Computed values

Q: What does r²SCAN give for the (110) facet of Hf$_{2}$NiRuSb$_{2}$ (hafnium nickel ruthenium antimonide) (I$\bar{4}$2d) (Hf$_{2}$NiRuSb$_{2}$ termination above Hf$_{2}$NiRuSb$_{2}$, from the bulk band edges)?
A: The electron affinity is 3.57 eV.

Task: estimate the r²SCAN+rVV10 with HSE06 band edges result for the hydrogen interstitial in LaSb$_{3}$Te$_{6}$ (P2$_{1}$/m) (at the allowed chemical potentials that minimize its formation energy).
Answer: formation energy E$_{f}$ of the defect with charge +1 for a Fermi level at the top of the valence band 1.24 eV and formation energy E$_{f}$ of the defect with charge -1 for a Fermi level at the top of the valence band 2.03 eV

Task: estimate the HSE result for Ga on Ge's site in BaAl2Ge2O8 (C2/c) (site 8f at 0.14 0.07 0.89).
Answer: (+/0) defect level above the top of the valence band 1.20 eV, (+/0) defect level below the bottom of the conduction band 4.73 eV, (0/-) defect level above the top of the valence band 1.47 eV and (0/-) defect level below the bottom of the conduction band 4.46 eV

Q: What does DD-RSH-CAM give for a lithium dopant on a zinc site in ZnWN$_{2}$ (zinc tungsten nitride) (P6$_{3}$/mmc)?
A: The (0/-) defect level above the top of the valence band is 0.01 eV and the (0/-) defect level below the bottom of the conduction band is 0.83 eV.